| formula | symmetry | method | E_surf [J/m^2] |
|---|---|---|---|
| (10-1)-oriented monoclinic ordered In0.75Ga0.25N surface | Cm, #8 | r2SCAN | 1.47 |